First-principles data

amorphous InGaZnO4, Ga atom (bonded to 4 O; to 5 O without the defect; 2.49 Å from the defect) at an O vacancy holding two H (charge +2; as one H on metal and a hydroxyl; the missing O was bonded to 2 Ga and 1 Zn; nearest metals Ga at 2.0 Å, Zn at 2.1 Å, Ga at 2.5 Å, Ga at 3.1 Å and In at 3.4 Å) / LAK on r²SCAN geometries (remark: such values missed their lab check; a learned potential made the glass) / C_Q(⁷¹Ga) 15.4 MHz